First-principles data

Within HISS, Ga_Al in intermetallic TaIr3Al2 in P4/mmm (1-in-8 replacement) is found to have an average DOS within approximately ±0.4 eV of the Fermi level of 0.251 states/eV per atom. Within rMS-RPBEl, Sn_Al in intermetallic Hf2PdAl3 in P63/mmc (1-in-18 replacement) is found to have an average DOS within approximately ±0.4 eV of the Fermi level of 0.762 states/eV per atom. ZrTi6Sb6 (zirconium titanium antimonide) in P6/mmm was studied in HSE06, where its average DOS within approximately ±0.4 eV of the Fermi level equals 0.359 states/eV per atom. intermetallic Au5AgGa in P4/mmm was studied in r2SCAN+SOC, where its average DOS within approximately ±0.4 eV of the Fermi level equals 0.282 states/eV per atom. Within HISS, Co_Al⁰ (site 1 of 5) in intermetallic Mo2CoAl9 in P1 (supercell size: 36 atoms) is found to have an average DOS within approximately ±0.4 eV of the Fermi level of 0.204 states/eV per atom, a spin polarization P close to the Fermi level of -5.97 %, a total spin moment ms of the cell of 11.3 μB and a largest on-site spin moment of 2.043 μB. Within PBEsol, Al substituting for Ge (site 9 of 11) in SnGe11 in P1 (1 in 33) is found to have an average DOS within approximately ±0.4 eV of the Fermi level of 0.128 states/eV per atom. Si_Ni⁰ in La2NiCuSi4 (lanthanum nickel copper silicide) in Amm2 (supercell size: 32 atoms) was studied in LDA, where its average DOS within approximately ±0.4 eV of the Fermi level equals 0.292 states/eV per atom. Nb3TaC3 (niobium tantalum carbide) in Cmcm was studied in r²SCAN, where its average DOS within approximately ±0.4 eV of the Fermi level equals 0.434 states/eV per atom. Within SCAN+rVV10, Re_Fe in DyFe4Cu3O12 (dysprosium iron copper oxide) in Im-3 (1-in-8 replacement) is found to have an average DOS within approximately ±0.4 eV of the Fermi level of 0.391 states/eV per atom, a spin polarization P close to the Fermi level of -22.01 % and a largest on-site spin moment of 4.896 μB. intermetallic Nb3Ru4Ga in R-3m was studied in HISS, where its average DOS within approximately ±0.4 eV of the Fermi level equals 0.526 states/eV per atom. Al_Co in intermetallic CoPt3 in Pm-3m (1-in-8 replacement) was studied in PBEsol, where its average DOS within approximately ±0.4 eV of the Fermi level equals 1.268 states/eV per atom, its spin polarization P close to the Fermi level equals -41.59 %, its total spin moment ms of the cell equals 18.99 μB and its largest on-site spin moment equals 1.914 μB. La_Zn⁰ (8-fold site) in intermetallic La2Au3Zn6 in P31m (supercell size: 33 atoms) was studied in r²SCAN, where its average DOS within approximately ±0.4 eV of the Fermi level equals 0.534 states/eV per atom. V_Np⁰ in NpOS in P4/nmm (supercell size: 24 atoms) was studied in BEEF-vdW (remark: doubtful), where its average DOS within approximately ±0.4 eV of the Fermi level equals 1.296 states/eV per atom and its spin polarization P close to the Fermi level equals 92.51 %. Within PBEsol, Ti2Si3Ge in C2 is found to have an average DOS within approximately ±0.4 eV of the Fermi level of 0.361 states/eV per atom and a ΔH_mix relative to TiSi2 (Fddd) and TiGe2 (Fddd) of 16.74 meV/atom. intermetallic Fe5Ga in C2/m was studied in LDA, where its average DOS within approximately ±0.4 eV of the Fermi level equals 0.772 states/eV per atom, its spin polarization P close to the Fermi level equals -5.07 % and its largest on-site spin moment equals 2.303 μB. A neutral La vacancy (14-fold site) in La5Zn2Sn in I4/mcm (32-atom cell) was studied in HSE06, where its average DOS within approximately ±0.4 eV of the Fermi level equals 0.952 states/eV per atom.